DFT results

Calculations on BeF2 (space group Fd-3m) with DFT-HSE06 yield a computed band-gap energy of 9.9 eV.
Calculations on Sb3AsS6 (space group #26) with r2SCAN+D4 yield a computed band-gap energy of 1.1 eV.
With r2SCAN+rVV10, we obtain for the lead aluminum sulfide PbAl2S4 (space group #97) a computed band-gap energy of 2.6 eV.
Calculations on Cs4TlBr5 (space group R-3m) with DFT-HSE06 yield a computed band-gap energy of 5.0 eV.